[PBEsol ΔSCF on r²SCAN geometries] aluminum nitride (AlN), vacancy on the nitrogen sublattice next to magnesium substituting for aluminum, charge +2, atom: Al with 4 N at 1.83 to 2.20 Å and 1 Al at 2.63 Å, 2.6 Å from the defect (remark: such values missed their lab check, which had only other elements): Al 2p core-electron binding energy shift (ΔCEBE) relative to the pristine lattice = 1.35 eV
[transition-state theory on ωB97M-V//r²SCAN+rVV10] a-Al2O3 with a surface OH coverage of 7.2 per nm², acetylacetone (enol) adsorbed, 1.11 nm² cell (remark: not checked against measurements; one patch of a glass that a learned potential made; the slab has a lower form): Arrhenius E_des for intact molecular desorption at 250 °C = 1.38 eV, common logarithm of k_des in s⁻¹ for the molecularly adsorbed species leaving intact at 150 °C = 2.4, common logarithm of k_des in s⁻¹ for the molecularly adsorbed species leaving intact at 250 °C = 5.6, common logarithm of k_des in s⁻¹ for the molecularly adsorbed species leaving intact at 350 °C = 7.7, common logarithm of k_des in s⁻¹ for the molecularly adsorbed species leaving intact at 450 °C = 9.2
[r2SCAN meta-GGA] boron-doped AlN, hexagonal BN-like polymorph with planarity enforced, 12.5% cation-site doping, stress-free, one quasi-random Al42B6N48 cell (remark: not checked against measurements): total energy relative to the wurtzite structure = 296.1 meV per formula unit
[HSE06 on r²SCAN geometries] amorphous ternary oxide containing gallium and zinc in a mole ratio of 1 to 5, Zn atom (bonded to 4 O at 1.85 to 2.03 Å), defect-free, quenched sample 1 (remark: such values missed their lab check; a learned potential made the glass): ⁶⁷Zn quadrupolar coupling constant C_Q = -25.0 MHz
[HSE06 hybrid DFT] monoclinic hafnium dioxide, rhodium interstitial defect, net spin 1 μB at charge +4 and 0 μB at charge +3 (remark: an unsure charge correction; such values missed their lab check): relaxation energy in charge state +4, from the equilibrium geometry of charge state +3 = 0.77 eV, Huang–Rhys factor for lattice relaxation after the charge-state change +3 → +4, evaluated in charge state +4 = 17, effective mode energy in charge state +4, one-dimensional +4/+3 configuration coordinate = 37 meV, relaxation energy in charge state +3, from the equilibrium geometry of charge state +4 = 0.82 eV, Huang–Rhys factor for lattice relaxation after the charge-state change +4 → +3, evaluated in charge state +3 = 18, effective mode energy in charge state +3, one-dimensional +4/+3 configuration coordinate = 37 meV
[rev-vdW-DF2] surface dissociation step CH3CHO* + * → CH3CO* + H* on Al/Co-terminated CoAl(110) (remark: not checked against measurements): reaction energy relative to isolated adsorbed species, without coadsorbate interactions = -0.59 eV
[HSE06 hybrid DFT] boron nitride (BN) [F-43m], W_i diffusion, path: the lowest for long-range travel, charge +2 (remark: a rival form or path lies close; not checked against measurements): migration volume (positive if pressure raises the barrier) = -2.1 Å3, strain derivative of the migration barrier for biaxial strain in the (001) plane (tensile positive), minimum over orientations = 50 meV/%, biaxial strain sensitivity of the activation energy for migration, (001) plane, tension positive, signed maximum over orientations = 96 meV/%, minimum strain derivative of the migration barrier over orientations, uniaxial stress along [110] (tensile strain positive) = -10 meV/%, maximum strain derivative of the migration barrier over orientations, uniaxial stress along [110] (tensile strain positive) = 94 meV/%
[rev-vdW-DF2 on r²SCAN+rVV10 geometries] densified amorphous SiO2, one CO molecule (remark: not checked against measurements; the glass is a bond-switching model): E_sol (most stable site, vs. free gas, < 0 if bound, median of 5 cells) = 0.00 eV
[B2GP-PLYP-D3(BJ)//ωB97X-D3(BJ)] gaseous CCl, name: chloromethylidyne radical: IP_ad = 8.89 eV, EA_ad = 1.18 eV
[DFT (PBEsol)] 6-atom Au cluster on bare Ti-terminated TiN(111), lowest form found, unreacted with the surface (remark: the same calculation in r2SCAN+rVV10 missed its lab check; includes a change of the slab's own moment; a larger cell may hold a lower, longer shape; the program warned about an electronic state; the slab's magnetism may be an artefact): E_(N−1) + E_1 − E_N (adsorbed clusters and isolated adatom) = 0.16 eV
[DD-PBE0] self-trapped holes (a peroxide at charge +2) in amorphous In-Ga-Zn oxide (In:Ga:Zn = 4:1:1), on atoms within a few Å of an O site at the top of the valence band, originally bonded to Zn at 2.01 Å, Zn at 2.02 Å, In at 2.13 Å, In at 2.27 Å, Fermi level at the conduction band minimum, against the perfect film (remark: a learned potential made the glass; not checked against measurements, and a related check on crystals missed; one site in one model): defect formation energy E^f[X^q] for q = +2 = 2.83 eV
[r²SCAN+rVV10] one W atom on free-standing pristine monolayer 1T-TiS2, where it lands: W Bader charge = 0.90 e, Hirshfeld spin population of W, N↑ − N↓ = 0.00 Bohr magnetons, total magnetization = 0 Bohr magnetons, minimum W–S separation = 2.25 Å, minimum W–Ti separation = 2.76 Å
[rev-vdW-DF2//r²SCAN+rVV10] originally adsorbate-free Ge(100) with buckled dimer rows in p(2×2) order, with 0.8 HF nm⁻² added by adsorption, removal of one surface atom as GeF(g), 1.28 nm² cell (remark: not checked against measurements; an upper bound): E_removal (easiest site found, any ligands from the surface) = 3.83 eV
[r²SCAN+rVV10] bare (110) face of tungsten, full inhibitor layer of aniline (bound by aniline → C6H6N* + ½ H2), 1.48 nm² cell, 2.0 molecules per nm² (remark: the full layer's count is a toss-up): mean nitrogen-tungsten bond length to the surface = 2.21 Å, mean carbon-tungsten bond length to the surface = 2.40 Å, average Bader charge on each molecule's largest adsorbed fragment = -1.72 e, change in cell dipole moment relative to the uninhibited surface, positive with the positive end outward = 1.44 e Å
[ωB97M-V//ωB97X-D3(BJ)] MgF(NH2)⁻(g) → MgF⁻(g) + NH2(g) (remark: not checked against measurements): dissociation energy (T = 0 K) = 2.48 eV
[r2SCAN meta-GGA] an O vacancy near the interface of amorphous HfO2 on amorphous In2O3, 6.5 Å into the amorphous In2O3 from interface 1, total charge +2, reaction: H in the O vacancy + H on a nearby anion → the vacancy + H2 (remark: one path at one site in one model; the products have a lower arrangement; not checked against measurements): barrier height for the reverse reaction = 0.45 eV
[LAK on r²SCAN geometries] InGaZnO4 with an amorphous structure, Ga atom (bonded to 4 O; 3.99 Å from the defect) at interstitial H (charge -1; as H on metal; nearest metals In at 1.7 Å, Ga at 1.9 Å, Ga at 2.9 Å, In at 3.4 Å and In at 3.5 Å) (remark: such values missed their lab check; a learned potential made the glass; usually not the lowest form at this charge): C_Q(⁷¹Ga) = 9.3 MHz
[optB88-vdW//rev-vdW-DF2] TiBr4* → TiBr3* + Br* on C49 TiSi2(021) (Si-terminated, a < c < b setting) (remark: this method puts whole depositions too far uphill; the surface itself rearranges): reaction energy relative to isolated adsorbed species, without coadsorbate interactions = -1.42 eV
[r2SCAN meta-GGA] near-interface As dangling bond back-bonded to one Al, one Ga and one In in Al₂O₃/As-terminated In₀.₅Ga₀.₅As(001), 1.1 Å into the In0.5Ga0.5As from interface 1, the upper As-terminated (001) face of In0.5Ga0.5As against Al2O3, total charge 0, reaction: As• + H2 → As-H + H (remark: one path at one site in one model; the released atom ends up bonded, not free; not checked against measurements): E_IS − E(DB⁰) − E(H2, gas) = 0.31 eV, saddle-point energy relative to the neutral dangling bond and H2 at infinite separation = 1.00 eV, ΔE_FS vs. DB⁰ + H2(g) = 0.00 eV, total-energy change from separated reactants to separated products = 1.83 eV
[ωB97M-V//PBE0-D3(BJ)] gaseous Co(OAc)3: energy of the quintet relative to the singlet = 69.8 kJ/mol, energy of the triplet relative to the singlet = 65.1 kJ/mol
[ωB97M(2)//PBE0-D3(BJ)] gas-phase reaction LaCp2Et → LaCp2 + Et (remark: not checked against measurements): bond dissociation enthalpy (BDE) at 298 K = 256.5 kJ/mol
[ωB97M-V//PBE0-D3(BJ)] gas-phase reaction SnMe3(NEt2) → SnHMe3 + EtN=CHMe (remark: not checked against measurements): single-step barrier height in enthalpy at 298 K = 244.7 kJ/mol, Gibbs free energy of activation at 298 K and 1 bar (one step) = 247 kJ/mol, Gibbs free energy of activation at 500 K and 1 bar (one step) = 247 kJ/mol, Gibbs free energy of activation at 700 K and 1 bar (one step) = 247 kJ/mol
[harmonic transition-state theory on RPBE//rev-vdW-DF2] *CH3C(C)CH2 → *CH3C(C)CH + *H on Al3Ti(110) (Al-terminated): log₁₀ of the forward rate constant k_f (s⁻¹) at 200 °C = 1.7, log₁₀ of the forward rate constant k_f (s⁻¹) at 300 °C = 3.8, log₁₀ of the forward rate constant k_f (s⁻¹) at 400 °C = 5.4, log10 of the reverse rate coefficient in s⁻¹ per surface site at 300 °C, for unit coverages of the reacting species = 3.4
[HISS] interstitial O in amorphous In-Ga-O with an In/Ga atomic ratio of 3/1, at a site where it rests at charge 0 as a peroxide ion, with O bonded to In at 2.18 Å, In at 2.20 Å, In at 2.37 Å, and O bonded to Ga at 2.14 Å, In at 2.19 Å, Fermi level at the conduction band minimum, against ½O2 (remark: a learned potential made the glass; not checked against measurements, and a related check on crystals missed; one site in one model): defect formation energy E^f[X^q] for q = 0 = 0.89 eV, defect formation energy E^f[X^q] for q = -2 = -0.98 eV